At the r2SCAN meta-GGA level, Ni12Sn3W in P4/mmm shows an average atomic basin volume of tungsten from Bader analysis of 13.5 Å3, an average atomic basin volume of nickel from Bader analysis of 11.6 Å3 and an average atomic basin volume of tin from Bader analysis of 14.9 Å3.

At the r²SCAN+rVV10 level, MgSnSb2 in I-42d shows an average atomic basin volume of magnesium from Bader analysis of 8.2 Å3, an average atomic basin volume of tin from Bader analysis of 30.4 Å3 and an average atomic basin volume of antimony from Bader analysis of 49.3 Å3.

According to r²SCAN+rVV10, C16H28N2O10PtS4 in P-1 has an average atomic basin volume of nitrogen from Bader analysis of 10.3 Å3, an average atomic basin volume of hydrogen from Bader analysis of 4.7 Å3, an average atomic basin volume of platinum from Bader analysis of 22.9 Å3, an average atomic basin volume of carbon from Bader analysis of 7.3 Å3, an average atomic basin volume of oxygen from Bader analysis of 17.5 Å3 and an average atomic basin volume of sulfur from Bader analysis of 26.6 Å3.

According to r²SCAN+rVV10, Au2K2Se4Th in C2/m has an average atomic basin volume of potassium from Bader analysis of 21.0 Å3, an average atomic basin volume of gold from Bader analysis of 23.3 Å3, an average atomic basin volume of thorium from Bader analysis of 21.1 Å3 and an average atomic basin volume of selenium from Bader analysis of 32.6 Å3.

At the r2SCAN meta-GGA level, AgMoO6Sb in P-31c shows an average atomic basin volume of silver from Bader analysis of 18.3 Å3, an average atomic basin volume of molybdenum from Bader analysis of 8.7 Å3, an average atomic basin volume of antimony from Bader analysis of 9.2 Å3 and an average atomic basin volume of oxygen from Bader analysis of 13.8 Å3.

At the r2SCAN meta-GGA level, F6TcTl2 in P-3m1 shows an average atomic basin volume of thallium from Bader analysis of 26.8 Å3, an average atomic basin volume of technetium from Bader analysis of 10.3 Å3 and an average atomic basin volume of fluorine from Bader analysis of 14.1 Å3.

At the r2SCAN meta-GGA level, Ru2MnGa in P4/mmm shows an average atomic basin volume of ruthenium from Bader analysis of 16.2 Å3, an average atomic basin volume of manganese from Bader analysis of 9.8 Å3 and an average atomic basin volume of gallium from Bader analysis of 11.0 Å3.

According to r²SCAN+rVV10, BaSrRhP in Amm2 has an average atomic basin volume of barium from Bader analysis of 28.1 Å3, an average atomic basin volume of strontium from Bader analysis of 20.5 Å3, an average atomic basin volume of rhodium from Bader analysis of 28.5 Å3 and an average atomic basin volume of phosphorus from Bader analysis of 29.0 Å3.

At the r2SCAN meta-GGA level, Cu2Ni in Cm shows an average atomic basin volume of nickel from Bader analysis of 11.2 Å3 and an average atomic basin volume of copper from Bader analysis of 11.0 Å3.

At the r2SCAN meta-GGA level, AlGa4La2Pt3 in P-4m2 shows an average atomic basin volume of lanthanum from Bader analysis of 21.4 Å3, an average atomic basin volume of platinum from Bader analysis of 25.5 Å3, an average atomic basin volume of gallium from Bader analysis of 16.4 Å3 and an average atomic basin volume of aluminum from Bader analysis of 11.8 Å3.

According to r²SCAN+rVV10, Bi5Fe2Hf4 in P2/m has an average atomic basin volume of hafnium from Bader analysis of 16.7 Å3, an average atomic basin volume of iron from Bader analysis of 15.8 Å3 and an average atomic basin volume of bismuth from Bader analysis of 39.8 Å3.

At the r2SCAN meta-GGA level, Sc6AlTe2 in P-62m shows an average atomic basin volume of scandium from Bader analysis of 15.1 Å3, an average atomic basin volume of aluminum from Bader analysis of 38.3 Å3 and an average atomic basin volume of tellurium from Bader analysis of 38.5 Å3.

According to r2SCAN meta-GGA, Bi3Ti2Zr3 in P63/mcm has an average atomic basin volume of zirconium from Bader analysis of 19.5 Å3, an average atomic basin volume of titanium from Bader analysis of 13.4 Å3 and an average atomic basin volume of bismuth from Bader analysis of 30.6 Å3.

At the r²SCAN+rVV10 level, GaTh4Se3 in Pm-3m shows an average atomic basin volume of gallium from Bader analysis of 29.2 Å3, an average atomic basin volume of thorium from Bader analysis of 24.7 Å3 and an average atomic basin volume of selenium from Bader analysis of 28.1 Å3.

At the r2SCAN meta-GGA level, Au2MnPd5 in I4/mmm shows an average atomic basin volume of manganese from Bader analysis of 10.9 Å3, an average atomic basin volume of palladium from Bader analysis of 15.5 Å3 and an average atomic basin volume of gold from Bader analysis of 17.9 Å3.

According to r2SCAN meta-GGA, lanthanum orthophosphate (LaPO4) in I41/a has an average atomic basin volume of lanthanum from Bader analysis of 17.6 Å3, an average atomic basin volume of phosphorus from Bader analysis of 2.7 Å3 and an average atomic basin volume of oxygen from Bader analysis of 13.5 Å3.

According to r2SCAN meta-GGA, BaIn4 in I4/mmm has an average atomic basin volume of barium from Bader analysis of 30.4 Å3 and an average atomic basin volume of indium from Bader analysis of 30.3 Å3.

According to r2SCAN meta-GGA, Au11GaY in C2/m has an average atomic basin volume of yttrium from Bader analysis of 16.3 Å3, an average atomic basin volume of gold from Bader analysis of 19.6 Å3 and an average atomic basin volume of gallium from Bader analysis of 11.9 Å3.

According to r²SCAN+rVV10, AsGeTe2Y4 in P2/m has an average atomic basin volume of yttrium from Bader analysis of 16.4 Å3, an average atomic basin volume of germanium from Bader analysis of 35.3 Å3, an average atomic basin volume of arsenic from Bader analysis of 34.5 Å3 and an average atomic basin volume of tellurium from Bader analysis of 40.3 Å3.

At the r2SCAN meta-GGA level, Ni8Sc in I4/mmm shows an average atomic basin volume of scandium from Bader analysis of 9.1 Å3 and an average atomic basin volume of nickel from Bader analysis of 11.7 Å3.

At the r²SCAN+rVV10 level, AuRuSb6 in C2/m shows an average atomic basin volume of ruthenium from Bader analysis of 19.7 Å3, an average atomic basin volume of gold from Bader analysis of 24.4 Å3 and an average atomic basin volume of antimony from Bader analysis of 27.5 Å3.

At the r²SCAN+U level, H5NO7Se2V in P21/m shows an average atomic basin volume of nitrogen from Bader analysis of 15.1 Å3, an average atomic basin volume of hydrogen from Bader analysis of 2.4 Å3, an average atomic basin volume of vanadium from Bader analysis of 7.4 Å3, an average atomic basin volume of selenium from Bader analysis of 14.0 Å3 and an average atomic basin volume of oxygen from Bader analysis of 14.7 Å3.

According to r2SCAN meta-GGA, V4AuSiC2 in P-6m2 has an average atomic basin volume of vanadium from Bader analysis of 8.9 Å3, an average atomic basin volume of gold from Bader analysis of 20.8 Å3, an average atomic basin volume of silicon from Bader analysis of 17.1 Å3 and an average atomic basin volume of carbon from Bader analysis of 10.5 Å3.

According to r2SCAN meta-GGA, neptunium diboride (NpB2) in P6/mmm has an average atomic basin volume of neptunium from Bader analysis of 17.1 Å3 and an average atomic basin volume of boron from Bader analysis of 8.8 Å3.